First-principles data

compound & space group & functional & result \\
\hline
Cu5As & Cmme & DFT (r2SCAN) & heat of formation 0.05 eV per atom \\
H & Pa-3 & r2SCAN+rVV10 shifted to the HSE06 gap & direct optical absorption onset E_onset at 10 μm⁻¹ 11.51 eV; direct optical absorption coefficient α at λ = 589 nm 0.00 per μm; η_max of an ideal 0.5 μm thick solar cell (direct transitions only) 0.0 % \\